Crystal & Symmetry & System & Functional & Remark & ³³S Fermi contact hyperfine coupling [MHz] & ³³S axial hyperfine coupling constant b (where A∥ = a + 2b) [MHz] \\
\hline
alpha-quartz SiO$_2$ & P3$_2$21, trigonal & pair made of substitutional carbon on the silicon site and substitutional sulfur on the oxygen site, charge +1, spin 1/2, about C1 symmetry, nucleus: S with 1 Si at 2.09 Å, part of the defect and with the most spin & HSE06 & the isotropic part lacks core polarization & 7.92 & 83.4 \\
monoclinic HfO$_2$ & P2$_1$/c, monoclinic & pair made of substitutional sulfur on the oxygen site and interstitial hydrogen, charge 0, spin 1/2, on the O site with 3 Hf at a mean 2.08 Å, about C1 symmetry, nucleus: S with 1 H at 1.84 Å and 3 Hf at 2.39 to 2.57 Å, part of the defect, 1.84 Å from the atom with the most spin & r2SCAN on HSE06 geometries & this charge is never the stable one; the isotropic part lacks core polarization & 33.2 & 31.9 \\
w-AlN & - & pair made of substitutional hafnium on the aluminum site and substitutional sulfur on the nitrogen site, charge +1, spin 1/2, about Cs symmetry, nucleus: S with 3 Al at 2.21 Å and 1 Hf at 2.41 Å, part of the defect, 2.41 Å from the atom with the most spin & HSE06 & the isotropic part lacks core polarization & -12.5 & -0.86 \\